Calculated properties

alpha-Al2O3 (No. 167), N-Ca pair (N(O)–Ca(Al)), most stable geometry for each charge state by DFT (r2SCAN) (remark: the supercell may bias an open shell's anisotropy; not checked against measurements) -> slope of the formation energy with tensile biaxial strain in the (001) plane (charge -1, Fermi level at the valence band top) -530 meV/%, slope of the formation energy with tensile strain under uniaxial stress along [100] (charge -1, Fermi level at the valence band top, minimum over orientations) -190 meV/%, slope of the formation energy with tensile strain under uniaxial stress along [100] (charge -1, Fermi level at the valence band top, maximum over orientations) -186 meV/%
cubic Y2O3 (No. 206), F-Ca pair (F(O)–Ca(Y)), most stable geometry for each charge state by hybrid DFT (HSE06) (remark: the supercell may bias an open shell's anisotropy; not checked against measurements) -> slope of the formation energy with tensile biaxial strain in the (001) plane (charge -1, Fermi level at the valence band top, minimum over orientations) -58 meV/%, slope of the formation energy with tensile biaxial strain in the (001) plane (charge -1, Fermi level at the valence band top, maximum over orientations) -43 meV/%, slope of the formation energy with tensile strain under uniaxial stress along [110] (charge -1, Fermi level at the valence band top, minimum over orientations) -32 meV/%, slope of the formation energy with tensile strain under uniaxial stress along [110] (charge -1, Fermi level at the valence band top, maximum over orientations) -9 meV/%
monoclinic HfO2 (No. 14), W-Sn pair (W(Hf)–Sn(Hf)), most stable geometry for each charge state by hybrid DFT (HSE06) (remark: the supercell may bias an open shell's anisotropy; not checked against measurements) -> slope of the formation energy with tensile biaxial strain in the (001) plane (charge 0) 71 meV/%, slope of the formation energy with tensile strain under uniaxial stress along [100] (charge 0) 9 meV/%
monoclinic Ga2O3, Cl-Ca pair (Cl(O)–Ca(Ga)), most stable geometry for each charge state by hybrid DFT (HSE06) (remark: the supercell may bias an open shell's anisotropy; not checked against measurements) -> slope of the formation energy with tensile biaxial strain in the (001) plane (charge +1, Fermi level at the valence band top) -317 meV/%, slope of the formation energy with tensile strain under uniaxial stress along [100] (charge +1, Fermi level at the valence band top) -64 meV/%
monoclinic ZrO2 (No. 14), N-La pair (N(O)–La(Zr)), most stable geometry for each charge state by DD-r2SCAN (remark: the supercell may bias an open shell's anisotropy; not checked against measurements) -> slope of the formation energy with tensile biaxial strain in the (001) plane (charge +1, Fermi level at the valence band top) -301 meV/%, slope of the formation energy with tensile strain under uniaxial stress along [100] (charge +1, Fermi level at the valence band top) -130 meV/%